rhombohedral Co3Mo [R-3m] / r²SCAN / density: 9.87 g/cm³ / energy above competing phases: 138 meV/atom / cohesive energy: 4.81 eV/atom / states at Fermi level: 0.68 per eV per atom
monoclinic AgMg7 [C2/m] / r²SCAN / net magnetic moment: 0.00 μB/atom
MnRhPdIn [I-4m2] / r2SCAN+rVV10 / volume: 15.4 Å³/atom
NaInF4 [P2/c] / r²SCAN / net magnetic moment: 0.00 μB/atom
orthorhombic Cu2RbBr3 [Cmcm] / r²SCAN / volume: 28.5 Å³/atom
tetragonal CrNaH4 [P-42_1m] / r²SCAN / volume: 10.0 Å³/atom
ScAg2Al [Fm-3m] / r²SCAN / density: 6.77 g/cm³ / energy above competing phases: -11 meV/atom / cohesive energy: 3.67 eV/atom / states at Fermi level: 0.37 per eV per atom
orthorhombic TiGe2O6 [Pnnm] / r²SCAN / electronic permittivity by r2SCAN: 4.93
rhombohedral PdF4 [R-3] / r²SCAN / net magnetic moment: 0.00 μB/atom
matlockite-type SrClF [P4/nmm] / r²SCAN / formation energy: -3.61 eV/atom
tetragonal VCsOF3 [P42_12] / r2SCAN+rVV10 / largest atomic moment: 0.73 μB / magnetisation: 0.00 T / lead of parallel spins over the best other order: -9.3 meV per magnetic atom
orthorhombic InLaBr4 [Pmc2_1] / optB86b-vdW / net magnetic moment: 0.00 μB/atom
tetragonal Ir5Sc3B2 [P4/mbm] / r²SCAN / volume: 14.0 Å³/atom
SrV2O6 [C2/m] / HSE06 / calculated band gap: 3.98 eV
triclinic V2B2O5 [P-1] / r2SCAN+U / density: 3.72 g/cm³
orthorhombic PdFeRbF6 [Pmmm] / r2SCAN+U / formation energy: -2.33 eV/atom
Ti7C4O6 [R-3m] / r2SCAN+rVV10 / bulk modulus: 103 GPa
monoclinic NiCuNa2O4 [P2/m] / r2SCAN+U / volume: 10.4 Å³/atom
triclinic VCoO3 [P-1] / r²SCAN / volume: 9.8 Å³/atom
cubic TlPt4Tm [F-43m] / r²SCAN / formation energy: -0.77 eV/atom
orthorhombic Re2WC [Pnma] / r²SCAN / volume: 12.5 Å³/atom
tetragonal Ni3MnN [P4/mmm] / r²SCAN / net magnetic moment: 1.01 μB/atom
tetragonal Mn4Na3Sb4 [P4mm] / r²SCAN / calculated band gap: 0.00 eV
URh2Ge2 [P4/nmm] / r²SCAN / net magnetic moment: 0.00 μB/atom
hexagonal BeNaAs [P6_3/mmc] / HSE06 / formation energy: -0.48 eV/atom
EuPd2P2 [I4/mmm] / r²SCAN / formation energy: -0.98 eV/atom
orthorhombic Be2B2O5 [Ima2], start: r²SCAN / GW (G0W0 from r2SCAN) / calculated band gap: 8.96 eV
rhombohedral Ba3B2O6 [R-3c] / r²SCAN / density: 4.98 g/cm³ / energy above competing phases: 7 meV/atom / cohesive energy: 6.25 eV/atom
tetragonal Co4ZrP2 [P4_2/mnm] / r²SCAN / formation energy: -0.69 eV/atom
hexagonal Mo3Ni2O8 [P6_3mc] / r2SCAN+U / density: 6.23 g/cm³ / energy above competing phases: 127 meV/atom
BiSb2Se2 [C2/m] / r2SCAN+D4 / formation energy: -0.25 eV/atom
cubic B2O3 [I2_13], temperature: 1200 / PET-MAD, by classical dynamics at 300 K / linear thermal expansion at 300 K in dynamics under a universal potential: 16.7 10⁻⁶/K